Simulation summary

rhombohedral Pb1 Si2 Sn1 (space group #160) / PET-OMat-S (machine-learned potential) (remark: doubtful: the cell and its end members may not have kept one structure) / mixing enthalpy with respect to R3m SnSi3 and R3m SnPb3 143.0 meV atom⁻¹
rhombohedral Pb5 Si1 Sn2 (space group #160) / PET-OMat-S (machine-learned potential) (remark: doubtful: the cell and its end members may not have kept one structure) / mixing enthalpy with respect to R3m SnSi3 and R3m SnPb3 73.79 meV atom⁻¹